DFT results

OH-terminated m-HfO₂(001) (7.6 bridging OH nm⁻²), surface Hf atom (bonded to 6 O, and to Cl of the adsorbate; 1.1 Å below the adsorbate-free surface's top heavy atom) beside the adsorbed product of the step O-H* + O-HfCl3* → (O)2HfCl2* + HCl (earlier: HfCl4 binds at O-H and loses Cl as HCl), coverage 0.95 per nm²
functional: HSE06 ΔSCF on r²SCAN+rVV10 geometries
remark: its lab check passed, but had no case like this; the product may have lower forms; less sure for a transition metal in a compound
core-level Hf 4f7/2 binding-energy shift (relative to the substrate's own line): 0.49 eV